formula	case	theory	remark	local magnetic moment on the Cd atom from Hirshfeld partitioning [Bohr magnetons]	net spin magnetization [Bohr magnetons]
one cadmium atom on an unsupported 1T-phase ZrS2 monolayer with one sulfur vacancy on the upper side	adsorbed from above	r2SCAN+rVV10	the spin state depends on the k-mesh	0.00	2